1. C (Fd-3m), at 6 GPa: PBE0 calculated direct band gap 7.879 eV; vs measured: C (diamond, Fd-3m) at ambient pressure: smallest direct gap 7.3 eV (298 K)
2. Hf3ZrN4 (C2/m), +1.5% uniaxial strain along [010]: PBEsol density of states N(E) averaged over approximately EF ± 0.2 eV 0.309 states/eV per atom, total energy per atom referenced to zero strain 2.921 meV/atom, uniaxial stress (+ tensile, − compressive) 5.407 GPa
3. triclinic V₂NiMnO₆ (#2): PBE+U magnetic moment 0.30 μB per atom
4. hexagonal NbLiCl₃ (#194): PBE cell volume per atom 29.0 A^3/atom
5. tetragonal Co₃Mn (#123), (001) in-plane biaxial strain of +2%, no out-of-plane cell relaxation: PBEsol average nearest-neighbor distance ⟨dNN⟩ 2.450 Å, shortest bond length from Co to its first coordination sphere 2.438 Å, largest Co–ligand distance in the first coordination shell 2.486 Å
6. monoclinic Pd₅Pt₃Si₈ (#8): LDA calculated E_gap 0.00 eV
7. hexagonal Sr₂KAsBr₂ (#187), with the lattice vectors of KSr₂AsI₂: GW (G₀W₀@LDA) calculated E_gap 0.81 eV
8. orthorhombic NbTaLi₂O₆ (#25): PBEsol static dielectric constant 36.5
9. monoclinic MoZrSe₂Te₂ (#8), ε_[001] = +2%, uniaxial: PBE+D3(BJ) density of states N(E) averaged over approximately EF ± 0.2 eV 0.563 states/eV per atom, total energy per atom referenced to zero strain 2.609 meV/atom, uniaxial stress (+ tensile, − compressive) 1.732 GPa
10. CuInSe2 (Amm2): LAK (remark: doubtful: it includes the strain energy of another functional's geometry) ΔEf -0.55 eV atom⁻¹; vs measured: CuInSe2 (I-42d): formation enthalpy -200 kJ/mol
11. Ti7NbC4 (R3m): rev-vdW-DF2 (remark: doubtful: it includes the strain energy of another functional's geometry) ΔEf -0.70 eV atom⁻¹
12. hexagonal V₇Ta₃Ge₆ (#189): PBEsol cell length a 7.343 Å, c 4.927 Å, mass density 9.638 g cm⁻³, average nearest-neighbor distance ⟨dNN⟩ 2.505 Å, shortest bond length from Ta to its first coordination sphere 2.603 Å, largest Ta–ligand distance in the first coordination shell 3.196 Å
13. Mn2SeTe (R3m), spins alternating (0001) planes: PBE highest spin moment of any atom 4.034 μ_B
14. rhombohedral MgCdC₂S₆ (#148): PBE cell volume per atom 19.8 A^3/atom
15. Al4PAs2Sb (Pm), +1.6% uniaxial strain along [001]: PBEsol total energy per atom referenced to zero strain 1.859 meV/atom, uniaxial stress (+ tensile, − compressive) 1.576 GPa
16. Si4C3Ge (R3m): r²SCAN+rVV10 density of states N(E) averaged over approximately EF ± 0.2 eV 0.200 states/eV per atom
17. rock salt tantalum nitride: revPBE (remark: without LO-TO splitting) ω_max(Γ) 387 1/cm
18. trigonal Fe₂LaAs₂ (#154): PBE cell volume per atom 18.6 A^3/atom
19. Sr2AuP (Cmcm): r2SCAN mass density 5.328 g cm⁻³, average nearest-neighbor distance ⟨dNN⟩ 3.037 Å, cell length a 4.278 Å, length of lattice vector b 20.04 Å, c 5.863 Å, mean bond length between the P site and its 6 nearest neighbours 2.991 Å
20. FeBr2 (P-3m1), on the lattice of FeCl2: LDA magnetic moment 1.33 μB per atom
21. Sn2S3Te (R-3m): PBEsol cell length a 7.725 Å, c 17.75 Å, mass density 5.009 g cm⁻³, average nearest-neighbor distance ⟨dNN⟩ 2.639 Å
22. tetragonal Y₂PN (#123): optB88-vdW GH 82.12 GPa, Young's modulus E in the Hill approximation 197.0 GPa, stiffness matrix element C11 213.9 GPa, stiffness matrix element C12 68.59 GPa, stiffness matrix element C13 44.09 GPa, stiffness matrix element C33 241.7 GPa
23. ScB2AlN4 (P-42m): MACE-MPA-0+D3(BJ) (machine-learned potential) stiffness matrix element C44 84.39 GPa, Poisson's ratio from the Hill-averaged bulk and shear moduli 0.338, aggregate compressional wave velocity VP 10.01 km/s, shear sound speed (polycrystalline) 4.952 km/s, elastic Debye temperature θD 802.7 K
24. MoSSe, 2D slab, uniaxial strain εyy = +0.5%, y in-plane and ⊥ shortest lattice vector: PBE calculated direct band gap 1.681 eV